First-principles data

Within r²SCAN+rVV10, tetragonal (P42/nmc) ZrO2 with Be on 3.12% of the cation sites and compensating vacancies on 1.56% of the O sites (clamped to the polar phase's (111) plane at -2% biaxial strain, in its own lowest orientation, one quasi-random Zr31BeO63 cell) is found to have a mean Born effective charge on Be atoms of 2.05 e, a mean Born effective charge on Zr atoms of 5.38 e and a mean Born effective charge on O atoms of -2.68 e.
tetragonal (P42/nmc) HfO2 with Be on 3.12% of the cation sites and compensating vacancies on 1.56% of the O sites (clamped to the polar phase's (111) plane at 0% biaxial strain, in its own lowest orientation, one quasi-random Hf31BeO63 cell) was studied in r²SCAN+rVV10 (remark: the tetragonal cell is distorted, and is tetragonal only on average), where its mean Born effective charge on Be atoms equals 2.02 e, its mean Born effective charge on Hf atoms equals 5.19 e and its mean Born effective charge on O atoms equals -2.59 e.